First-principles data

With WC, we obtain for Co₃CuAl₄ (P4/mmm, tetragonal) an electronic DOS in a window of about ±0.2 eV centered on the Fermi energy of 0.390 states/eV per atom.
Calculations on C9H6FNO3Te (P-1) with HSE06+D3 (remark: doubtful: two programs disagree under rVV10) yield a b-axis lattice constant of 6.806 Å.
With optB88-vdW, we obtain for LaLuCl2Br4 (C2) (remark: doubtful) a conduction-band effective mass of 3.81 m_0.
With HSE, we obtain for Ba2SnTe3 (P-3m1) a unit-cell edge length a of 4.826 Å, a cell length c of 11.84 Å, a calculated density of 5.399 g/cm^3 and a mean NN distance of 3.381 Å.
Calculations on SrHgAs (P-6m2, hexagonal) with HSE yield an E_form of -0.63 eV per atom.
With HISS, we obtain for Sc₃CoAg₂ (Cmmm, orthorhombic) (biaxially strained by +2.4% in the (001) plane, cell otherwise fixed) an electronic DOS in a window of about ±0.4 eV centered on the Fermi energy of 0.530 states/eV per atom, an energy difference ΔE with respect to the unstrained lattice of 13.38 meV/atom and a mean in-plane stress σ∥ (positive = tensile) of 4.604 GPa.
With GGA-PBEsol, we obtain for a two-dimensional structure of TaTiS₂Se₂ a mean NN distance of 2.475 Å, a separation of the outermost nuclei along the surface normal of 3.180 Å, a unit-cell edge length a of 3.354 Å, a b-axis lattice constant of 5.816 Å and a mean Ti-site bond distance (CN = 6) of 2.501 Å.
With PET-OMat-S (machine-learned potential), we obtain for BaAg₂GeS₃Se (P2₁, monoclinic) a bulk elastic modulus of 33 GPa.
With r²SCAN, we obtain for CsRbNaYCl6 (F-43m) a conduction-band effective mass of 1.51 m_0.
With GGA-PBEsol, we obtain for WTeO₆ (P-3, trigonal) a conduction-band effective mass of 0.51 m_0.
Calculations on Cs₂SiH₆ (Fm-3m, cubic) (under uniaxial strain of +2% in the [001] direction) with GAM yield an average volume per atom of 18.4 Å3/atom.
With r²SCAN, we obtain for TiRh2Al (Fm-3m) an average volume per atom of 14.0 Å3/atom.
With SevenNet-l3i5 (machine-learned potential), we obtain for Cs₂Li₂RhO₄ (Immm, orthorhombic) a lowest optical phonon frequency at Γ (imaginary shown as negative) of 24.32 cm⁻¹.
Calculations on EuCo₄P₃ (P4/mmm, tetragonal) with r²SCAN yield an electronic DOS in a window of about ±0.2 eV centered on the Fermi energy of 0.474 states/eV per atom, a spin polarization ratio near the Fermi energy of 19.04 %, a modulus of rigidity (Hill average) of 83.07 GPa, an isotropic Young's modulus in the Voigt–Reuss–Hill (VRH) scheme of 206.1 GPa, a single-crystal elastic constant C11 of 297.0 GPa and a single-crystal elastic constant C12 of 103.8 GPa.
With vdW-DF, we obtain for SnH₈ (I-4m2, tetragonal) (under 1 GPa pressure) a conduction-band effective mass of 0.59 m_0.
With r2SCAN+D3(BJ), we obtain for C₂₆H₂₆S₂ (P-1, triclinic) a hole effective mass (harmonic mean over directions) of 2.028 m_0.
Calculations on ordered In₀.₆₂₅Ga₀.₃₇₅S (Pm, monoclinic) with GGA-PBEsol yield a b-axis lattice constant of 3.823 Å, a cell length c of 20.65 Å, a calculated density of 4.982 g/cm^3, a mean NN distance of 2.439 Å and a β (conventional cell) of 90.21 degrees.
Calculations on InSiGe₂C₃N (Pm, monoclinic) with PET-MAD-S 1.6+D3(BJ) (machine-learned potential) yield a lowest optical phonon frequency at Γ (imaginary shown as negative) of 127.6 cm⁻¹.
Calculations on SiSe₂ (Ibam, orthorhombic) (under 6 GPa pressure) with HSE06+D3 yield a d_max from Si to its first coordination shell of 2.252 Å and a relative change in volume ΔV/V0 of -25.09 %.
Calculations on UFeGa₅ (P4/mmm, tetragonal) (under uniaxial strain of +1% in the [110] direction) with GGA-PBEsol yield a total magnetic moment per atom of 0.16 μ_B/atom.
Calculations on Ga2Sn4BiAs (Aem2) (+3.6% biaxial strain in the (001) plane, other dimensions held) with LDA yield an electronic DOS in a window of about ±0.4 eV centered on the Fermi energy of 0.204 states/eV per atom.
Calculations on C₆H₄N₂Se (P2₁/c, monoclinic) (under 6 GPa pressure) with PET-OMAD-S+D3(BJ) (machine-learned potential) yield a lowest optical phonon frequency at Γ (imaginary shown as negative) of 43.96 cm⁻¹.
With SevenNet-l3i5 (machine-learned potential), we obtain for Ag₂AlBSe₄ (I-4, tetragonal) an E_form of -0.35 eV per atom.
Calculations on L12-ordered AgCu₃ with rev-vdW-DF2 yield an E_form of 0.08 eV per atom.
With evGW0@r2SCAN, we obtain for wolframite-type ScTaO₄ (under uniaxial strain of +2.4% in the [010] direction) a computed direct band gap of 6.349 eV.
Calculations on FeIr₃ (Pm-3m, cubic) (under uniaxial strain of +0.75% in the [110] direction) with OFR2 yield a total magnetic moment per atom of 0.00 μ_B/atom.
Calculations on RbTiSe2 (C2/c) with r²SCAN yield a total magnetic moment per atom of 0.25 μ_B/atom.
With r2SCAN+rVV10, we obtain for SnCdSeTe (P2₁/m, monoclinic) (with the lattice vectors of SnGeSeTe) a computed bandgap energy of 0.00 eV.
Calculations on PtPd₃P (C2/m, monoclinic) with PET-MAD-S 1.6 (machine-learned potential) yield a modulus of rigidity (Hill average) of 41.11 GPa, an isotropic Young's modulus in the Voigt–Reuss–Hill (VRH) scheme of 113.7 GPa, a Voigt-Reuss-Hill Poisson ratio ν_VRH of 0.383, a polycrystalline longitudinal elastic wave velocity vl of 4.260 km s⁻¹, a transverse sound velocity vt of the polycrystalline aggregate of 1.857 km s⁻¹ and a θD from the mean sound velocity of 252.1 K.
With r2SCAN+D3(BJ), we obtain for HfTe2 (P63mc) (+1.6% biaxial strain in the (0001) plane) an out-of-plane strain normal to (0001) of -0.842 %.
With SOGGA11, we obtain for MgZnSSe (P2/m, monoclinic) an E_form of -0.93 eV per atom.
With r²SCAN, we obtain for LaPt₁₂B₆ (R-3m, rhombohedral) (remark: without LO-TO splitting) a highest-frequency Γ mode without LO–TO splitting of 650 cm⁻¹.